Simulation summary

formula  system  theory  remark  result
amorphous In-Ga-Zn oxide (In:Ga:Zn = 1:4:1)  12 Zn atoms, defect-free, quenched sample 8  LAK on r2SCAN geometries  such values missed their lab check; a learned potential made the glass  mean size of the quadrupole coupling C_Q of ⁶⁷Zn (over all) 24.9 MHz; mean size of the quadrupole coupling C_Q of ⁶⁷Zn (over the 8 bonded to 4 O) 23.8 MHz; mean size of the quadrupole coupling C_Q of ⁶⁷Zn (over the 4 bonded to 5 O) 27.0 MHz
In-Ga-Zn oxide (amorphous, 2:3:1 metal atomic ratio)  12 Zn atoms, defect-free quenched configuration #3  LAK on r2SCAN geometries  such values missed their lab check; a learned potential made the glass  mean size of the quadrupole coupling C_Q of ⁶⁷Zn (over all) 22.9 MHz; mean size of the quadrupole coupling C_Q of ⁶⁷Zn (over the 6 bonded to 4 O) 22.0 MHz; mean size of the quadrupole coupling C_Q of ⁶⁷Zn (over the 5 bonded to 5 O) 18.8 MHz
indium zinc oxide (amorphous, 1 In per 1 Zn)  36 Zn atoms, defect-free quenched configuration #5  r2SCAN with semicore states  such values missed their lab check; a learned potential made the glass  mean size of the quadrupole coupling C_Q of ⁶⁷Zn (over all) 22.8 MHz; mean size of the quadrupole coupling C_Q of ⁶⁷Zn (over the 29 bonded to 4 O) 22.8 MHz; mean size of the quadrupole coupling C_Q of ⁶⁷Zn (over the 6 bonded to 5 O) 17.9 MHz